First-principles data

## orthorhombic ordered ZrS1.5Se0.5 (Pmn21), atomically thin sheet, 4 layers
HSE06+D3 results
mean nearest-neighbour (NN) spacing: 2.574 angstrom
thickness between the outermost atoms: 21.70 angstrom
average interlayer distance d: 6.217 angstrom

## monoclinic NaNiO2 (sodium nickel oxide) (P21/c)
DFT-r2SCAN results
a-axis lattice constant: 5.418 angstrom
lattice constant b: 3.003 angstrom
lattice constant c: 5.004 angstrom
mass per unit volume: 4.835 g cm⁻³
mean nearest-neighbour (NN) spacing: 1.992 angstrom
lattice angle β of the conventional cell: 106.4 deg
expt.: NaNiO2 (monoclinic low-temperature form, C2/m): density = 4.72 g/cm³

## TaCuAl2 (P4/mmm)
DFT-PBEsol results
DOS within ~0.4 eV of E_F: 0.270 states/eV per atom

## monoclinic ordered Hf0.5Zr2.5C2 (100) (C2/m), 13.9 Å film
DFT-PBEsol results
γ_surf: 1.6 J/m²

## hexagonal FeCoSi (iron cobalt silicide) (P-62m), (10-10) face, 15.2 Å film
DFT-PBEsol results
DOS within ~0.2 eV of E_F: 1.045 states/eV per atom
spin polarisation in the vicinity of the Fermi level: -64.01 %
maximum local spin moment: 2.368 μ_B

## tetragonal TiFe2Al5 intermetallic (I4/mmm), Ge substituting for Al (GeAl) (13-fold site), 1 in 20
DFT-PBEsol results
remark: doubtful: it relaxed to a cell whose proportions differ from the given one's by over 8%
substitution energy: 0.0 eV

## monoclinic Sn3Sb4 (tin antimonide) (C2/m), Ga substituting for Sn (GaSn) (site 1 of 3), 1 in 18
optB88-vdW results
DOS within ~0.4 eV of E_F: 0.382 states/eV per atom

## trigonal HfZrNb2N4 (hafnium zirconium niobium nitride) (P3m1), neutral Hf vacancy (VHf), 32-atom cell, from the pure elements
DFT-PBEsol results
ΔE_f: 3.2 eV

## Pt2Co2SiGe (P4mm), Al substituting for Si, 1 in 4
DFT-HSE06 results
DOS within ~0.4 eV of E_F: 0.181 states/eV per atom
spin polarisation in the vicinity of the Fermi level: -34.39 %
total spin magnetic moment of the cell: 8.736 μ_B
maximum local spin moment: 1.644 μ_B

## GeSc2Te4 (I-4m2), (100) surface, 14.6 Å film
DFT-PBEsol results
CBM depth below vacuum: 4.3 eV

## Hf3PtS8 (C2/m), Bi substituting for S (site 3 of 4), 1 in 24
DFT-PBEsol results
remark: doubtful: it includes the strain energy of another functional's geometry
substitution energy: 2.4 eV

## CuAlTe2 (I-42d), Ge substituting for Cu, 1 in 8
PET-OMat-S (machine-learned potential) results
substitution energy: 1.7 eV

## Fe3Ni13 (P-6m2), Au substituting for Ni (next to 12 Ni), 1 in 39
mBEEF results
remark: doubtful: it includes the strain energy of another functional's geometry
substitution energy: 0.3 eV

## orthorhombic BaCuMnSe3 (barium copper manganese selenide) (Cmcm), (110) face, 3.8 Å film
r2SCAN+SOC results
CBM depth below vacuum: 4.4 eV

## monoclinic Au2AgTe4 (gold silver telluride) (C2/c), neutral N interstitial (N_i), 28-atom cell
DFT-r2SCAN results
DOS within ~0.4 eV of E_F: 0.367 states/eV per atom

## orthorhombic Ba2AuCu intermetallic (Amm2), (010) face, 9.1 Å film
BLYP results
remark: doubtful: it includes the strain energy of another functional's geometry
γ_surf: 0.6 J/m²

## Ru5CoAl6 (P4/mmm), neutral N interstitial, 24-atom cell, from the pure elements
DFT-HSE06 results
remark: doubtful: it includes the strain energy of another functional's geometry
ΔE_f: 0.1 eV

## tetragonal Ni5InP (nickel indium phosphide) (P4/mmm), neutral In vacancy (VIn), 28-atom cell
r2SCAN+rVV10 results
DOS within ~0.4 eV of E_F: 0.866 states/eV per atom

## monoclinic BaLaAlS4 (barium lanthanum aluminum sulfide) (P21/m), Sn substituting for Al (SnAl), 1 in 4
DFT-PBEsol results
total spin magnetic moment of the cell: 1 μ_B
maximum local spin moment: 0.154 μ_B

## tetragonal AgCd2AlS4 (silver cadmium aluminum sulfide) (I-42m), Sn substituting for Al (SnAl), 1 in 4
DFT-r2SCAN results
substitution energy: 3.1 eV

## orthorhombic Y3Co intermetallic (Pnma)
DFT-PBEsol results
calculated energy band gap: 0.0 eV
expt.: band gap = 0 eV (a metal, no gap)

## Ir4Rh (R-3m)
mBEEF results
DOS within ~0.2 eV of E_F: 0.959 states/eV per atom

## tetragonal MgFe4Rh5 intermetallic (P4/mmm), (110) face, 4.2 Å film
HSE03 results
DOS within ~0.2 eV of E_F: 0.414 states/eV per atom
spin polarisation in the vicinity of the Fermi level: -41.41 %
maximum local spin moment: 3.646 μ_B

## tetragonal MgRh2Al intermetallic (P4/mmm), (110) face, 10.6 Å film
DFT-HSE06 results
remark: doubtful: it includes the strain energy of another functional's geometry
γ_surf: 2.0 J/m²